Calculations on Cl on O's site next to a vacancy of O in monoclinic ZrO2 [P21/c] (charge 0, spin 1/2, on the O site with 3 Zr at a mean 2.09 Å and the O site with 3 Zr at a mean 2.09 Å, about C1 symmetry, nucleus: Zr with 5 O at 2.11 to 2.34 Å and 1 Cl at 2.42 Å, with the most spin) with HSE06 (remark: hardly checked against measurements for such a metal; much of the isotropic part may be the PAW potential's error; the isotropic part is numerically unsure by about 3 MHz; the orbital term is left out, and may be large; the isotropic part lacks core polarization) yield a zirconium-91 principal hyperfine coupling (smallest in magnitude) of 23.1 MHz, an intermediate-magnitude principal value of the ⁹¹Zr hyperfine tensor of 38.5 MHz and an A(⁹¹Zr) principal value (largest in magnitude) of 67.9 MHz.